Simulation summary

wurtzite GaN (P6_3mc, #186), V_Ga-Al_Ga, charge -1, spin 1, about C1 symmetry, nucleus: Ga with 4 N at 1.93 to 1.98 Å, 1.93 Å from the atom with the most spin | DD-PBE0 on HSE06 geometries | ⁶⁹Ga quadrupole coupling constant: 16.6 MHz | N↑ − N↓ in the atom's Voronoi cell: -0.005 electrons
beta-Ga2O3 (C2/m, #12), V_Ga-Ge_Ga, charge -1, spin 1/2, on the Ga site with 4 O at a mean 1.84 Å and the Ga site with 4 O at a mean 1.84 Å, about Cs symmetry, nucleus: Ga with 6 O at 1.91 to 2.05 Å, 2.05 Å from the atom with the most spin, mean of 2 alike | PBEsol on HSE06 geometries (remark: this charge is never the stable one) | ⁶⁹Ga quadrupole coupling constant: 10.9 MHz | N↑ − N↓ in the atom's Voronoi cell: -0.004 electrons
ZnGaInO4 (P2/m, #10), V_O-V_In, Ga and Zn ordered in rows, charge 0, spin 1/2, on the In site with 6 O at a mean 2.19 Å and the O site with 3 In and 1 Zn at a mean 2.12 Å, about Cs symmetry, nucleus: Ga with 5 O at 1.87 to 2.16 Å, 3.71 Å from the atom with the most spin, mean of 2 alike | DD-PBE0 on HSE06 geometries | ⁶⁹Ga quadrupole coupling constant: 9.31 MHz | N↑ − N↓ in the atom's Voronoi cell: -0.001 electrons